Simulation summary

gaseous W(NtBu)⁺, quartet, cation of: (tert-butylimido)tungsten
functional: B2GP-PLYP-D3(BJ)//ωB97X-D3(BJ)
remark: the doublet is spin-contaminated, so the true gap may differ much
electronic energy of the doublet relative to the quartet: 0.36 eV

gaseous Mo(MeCp)(NO)⁻, quartet, anion of: (methylcyclopentadienyl)(nitrosyl)molybdenum
functional: ωB97M-V//ωB97X-D3(BJ)
remark: the doublet is spin-contaminated, so the true gap may differ much
electronic energy of the doublet relative to the quartet: 0.41 eV

gaseous NbMe2, name: dimethylniobium
functional: B2GP-PLYP-D3(BJ)//ωB97X-D3(BJ)
remark: the doublet is spin-contaminated, so the true gap may differ much
electronic energy of the doublet relative to the quartet: 0.33 eV

gaseous MoCl3(PMe3)2, name: trichlorobis(trimethylphosphine)molybdenum
functional: B2GP-PLYP-D3(BJ)//ωB97X-D3(BJ)
electronic energy of the doublet relative to the quartet: 0.26 eV

gaseous RhF2Cl⁺, quartet, cation of: chlorodifluororhodium
functional: ωB97M-V//ωB97X-D3(BJ)
remark: the doublet is spin-contaminated, so the true gap may differ much
electronic energy of the doublet relative to the quartet: 0.28 eV

gaseous MoFCl⁺, quartet, cation of: chlorofluoromolybdenum
functional: ωB97M-V//ωB97X-D3(BJ)
remark: the doublet is spin-contaminated, so the true gap may differ much
electronic energy of the doublet relative to the quartet: 0.43 eV

gaseous ReOF⁺, quartet, cation of: fluorooxorhenium
functional: r²SCAN-D4//ωB97X-D3(BJ)
remark: the doublet is spin-contaminated, so the true gap may differ much
electronic energy of the doublet relative to the quartet: 0.42 eV

gaseous RhCl2, name: rhodium dichloride
functional: PBE0-D3(BJ)//ωB97X-D3(BJ)
remark: the doublet is spin-contaminated, so the true gap may differ much
electronic energy of the doublet relative to the quartet: 0.35 eV

gaseous WH2Cl2⁻, quartet, anion of: dichlorodihydridotungsten
functional: B2GP-PLYP-D3(BJ)//ωB97X-D3(BJ)
remark: the doublet is spin-contaminated, so the true gap may differ much
electronic energy of the doublet relative to the quartet: 0.40 eV

gaseous MoHF2, name: difluorohydridomolybdenum
functional: B2GP-PLYP-D3(BJ)//ωB97X-D3(BJ)
remark: the doublet is spin-contaminated, so the true gap may differ much
electronic energy of the doublet relative to the quartet: 0.51 eV

gaseous BN⁺, quartet, cation of: boron mononitride
functional: PBE0-D3(BJ)//ωB97X-D3(BJ)
remark: the doublet is spin-contaminated, so the true gap may differ much
electronic energy of the doublet relative to the quartet: 0.31 eV

gaseous Zr(MeCp), name: (methylcyclopentadienyl)zirconium
functional: ωB97M-V//ωB97X-D3(BJ)
remark: the doublet is spin-contaminated, so the true gap may differ much; a ground state's spin is unsure
electronic energy of the doublet relative to the quartet: 0.02 eV

gaseous Nb(SH)2, name: bis(sulfanyl)niobium
functional: B2GP-PLYP-D3(BJ)//ωB97X-D3(BJ)
remark: the doublet is spin-contaminated, so the true gap may differ much
electronic energy of the doublet relative to the quartet: 0.38 eV

gaseous CoH(chd)⁻, quartet, anion of: (1,3-cyclohexadiene)hydridocobalt
functional: r²SCAN-D4//ωB97X-D3(BJ)
remark: the doublet is spin-contaminated, so the true gap may differ much; a ground state's spin is unsure
electronic energy of the doublet relative to the quartet: -0.15 eV

gaseous Mo(O)H, name: hydridooxomolybdenum
functional: B2GP-PLYP-D3(BJ)//ωB97X-D3(BJ)
remark: the doublet is spin-contaminated, so the true gap may differ much
electronic energy of the doublet relative to the quartet: 0.38 eV

gaseous RhCp(thf)⁻, quartet, in loosely held pieces, anion of: (cyclopentadienyl)(tetrahydrofuran)rhodium
functional: B2GP-PLYP-D3(BJ)//ωB97X-D3(BJ)
remark: a ground state's spin is unsure
electronic energy of the doublet relative to the quartet: 0.46 eV

gaseous TiCl, name: titanium monochloride
functional: B2GP-PLYP-D3(BJ)//ωB97X-D3(BJ)
remark: the doublet is spin-contaminated, so the true gap may differ much
electronic energy of the doublet relative to the quartet: 0.39 eV

gaseous CoF(CO)3⁺, quartet, cation of: tricarbonylfluorocobalt
functional: r²SCAN-D4//ωB97X-D3(BJ)
remark: a ground state's spin is unsure
electronic energy of the doublet relative to the quartet: -0.09 eV

gaseous Ir(MeCp)⁻, quartet, anion of: (methylcyclopentadienyl)iridium
functional: B2GP-PLYP-D3(BJ)//ωB97X-D3(BJ)
electronic energy of the doublet relative to the quartet: 0.61 eV

gaseous FeI2(CO)2⁻, quartet, anion of: dicarbonyldiiodoiron
functional: ωB97M-V//ωB97X-D3(BJ)
electronic energy of the doublet relative to the quartet: 0.51 eV

gaseous RhCl(OH), name: chloro(hydroxo)rhodium
functional: B2GP-PLYP-D3(BJ)//ωB97X-D3(BJ)
remark: the doublet is spin-contaminated, so the true gap may differ much
electronic energy of the doublet relative to the quartet: 0.37 eV

gaseous ZrH, name: zirconium monohydride
functional: ωB97M-V//ωB97X-D3(BJ)
remark: the doublet is spin-contaminated, so the true gap may differ much; a ground state's spin is unsure
electronic energy of the doublet relative to the quartet: 0.07 eV

gaseous RuCl(NH2)⁺, quartet, cation of: amidochlororuthenium
functional: r²SCAN-D4//ωB97X-D3(BJ)
remark: the doublet is spin-contaminated, so the true gap may differ much
electronic energy of the doublet relative to the quartet: 0.38 eV

gaseous CoOF⁺, quartet, cation of: fluorooxocobalt
functional: PBE0-D3(BJ)//ωB97X-D3(BJ)
remark: the doublet is spin-contaminated, so the true gap may differ much; a ground state's spin is unsure
electronic energy of the doublet relative to the quartet: 0.21 eV

gaseous Ir(NH2)⁺, quartet, cation of: amidoiridium
functional: B2GP-PLYP-D3(BJ)//ωB97X-D3(BJ)
remark: the doublet is spin-contaminated, so the true gap may differ much
electronic energy of the doublet relative to the quartet: 0.21 eV

gaseous Co(OH)⁻, quartet, anion of: hydroxocobalt
functional: B2GP-PLYP-D3(BJ)//ωB97X-D3(BJ)
remark: the doublet is spin-contaminated, so the true gap may differ much
electronic energy of the doublet relative to the quartet: 0.91 eV

gaseous Re(OH)2, name: dihydroxorhenium
functional: B2GP-PLYP-D3(BJ)//ωB97X-D3(BJ)
remark: a ground state's spin is unsure
electronic energy of the doublet relative to the quartet: 0.00 eV
electronic energy of the sextet relative to the quartet: 0.28 eV

gaseous Nb(NtBu)Cl⁻, quartet, anion of: (tert-butylimido)chloroniobium
functional: B2GP-PLYP-D3(BJ)//ωB97X-D3(BJ)
remark: the doublet is spin-contaminated, so the true gap may differ much; a ground state's spin is unsure
electronic energy of the doublet relative to the quartet: 0.15 eV

gaseous MoH4⁺, quartet, rearranged, cation of: molybdenum tetrahydride
functional: r²SCAN-D4//ωB97X-D3(BJ)
remark: the doublet is spin-contaminated, so the true gap may differ much
electronic energy of the doublet relative to the quartet: 0.32 eV

gaseous RhMeF2⁺, quartet, cation of: difluoro(methyl)rhodium
functional: ωB97M-V//ωB97X-D3(BJ)
remark: the doublet is spin-contaminated, so the true gap may differ much
electronic energy of the doublet relative to the quartet: 0.45 eV

gaseous PtS⁺, quartet, cation of: platinum monosulfide
functional: ωB97M-V//ωB97X-D3(BJ)
remark: the doublet is spin-contaminated, so the true gap may differ much
electronic energy of the doublet relative to the quartet: 0.18 eV

gaseous WO(OH), name: hydroxooxotungsten
functional: B2GP-PLYP-D3(BJ)//ωB97X-D3(BJ)
remark: the doublet is spin-contaminated, so the true gap may differ much
electronic energy of the doublet relative to the quartet: 0.37 eV